[r2SCAN+rVV10 shifted to the HSE06 gap] Br1 H1 Pt1 (Ama2, No. 40): refractive index extrapolated to infinite wavelength = 2.71, electronic contribution to the dielectric constant = 7.37, n at 589 nm = 3.03, long-wavelength refractive-index anisotropy = 0.856, birefringence Δn at 589 nm = 1.178, Abbe value = 5.2
[r2SCAN] Ca1 In4 Ir1 (Pmma, No. 51): reflectance at a wavelength of 450 nm = 61 %, reflectance at a wavelength of 550 nm = 62 %, reflectance at a wavelength of 633 nm = 61 %, reflectance at a wavelength of 650 nm = 61 %
[r2SCAN+rVV10] As3 Ca3 Dy1 (Cc, No. 9) (remark: 4f levels left out): E_hull = 0.0 meV atom⁻¹, density = 4.90 g/cm^3
[r2SCAN] Ag7BiF12 (R-3): total spin moment M_spin with spin–orbit coupling (SOC) = 1.96 μB per formula unit
[r2SCAN+rVV10] Cs1 I2 (I4/mmm, No. 139): calculated bandgap energy = 1.7 eV
[r2SCAN shifted to the HSE06 gap + SOC] Cl3 In1 Pb1 (R3̄, No. 148): direct absorption edge (α = 1 μm⁻¹) = 2.83 eV, calculated absorption edge offset above Eg = 0.23 eV, direct absorption edge (α = 10 μm⁻¹) = 2.93 eV, α_dir(589 nm) = 0.00 per μm, ideal PCE at 0.5 μm absorber thickness (direct transitions only) = 6.0 %
[r2SCAN] Sc7 Sn3 (Immm, No. 71): free-carrier plasma frequency = 2.20 eV, √⟨v_F²⟩ = 2.47 ×10⁵ m/s, λ × ρ0 = 27.7 ×10⁻¹⁶ Ω m², minimum plasma frequency = 1.63 eV, maximum plasma energy ħω_p = 2.54 eV, electrical resistivity times electron mean free path (ρ·λ) for transport along the best axis = 21.0 ×10⁻¹⁶ Ω m²
[r2SCAN+U] In2PuO6 (P42/mnm): Pu-projected spin moment magnitude from a calculation with spin-orbit coupling = 2.04 Bohr magnetons, total spin moment M_spin with spin–orbit coupling (SOC) = 1.91 μB per formula unit